DFT results

amorphous In-Zn oxide (In:Zn = 1:3), O atom (bonded to 1 In and 3 Zn at 1.96 to 2.18 Å), defect-free, quenched sample 7 by LAK on r2SCAN geometries (remark: such values missed their lab check; a learned potential made the glass) → quadrupole coupling C_Q of ¹⁷O -2.11 MHz
amorphous In-Ga-O with In:Ga = 1:2, O atom (bonded to 3 Ga; 2.39 Å from the defect) at interstitial H (charge -1; as H on metal; nearest metals Ga at 1.6 Å, Ga at 2.2 Å, Ga at 2.6 Å, In at 2.8 Å and Ga at 3.1 Å) by LAK on r2SCAN geometries (remark: such values missed their lab check; a learned potential made the glass; usually not the lowest form at this charge) → quadrupole coupling C_Q of ¹⁷O 4.62 MHz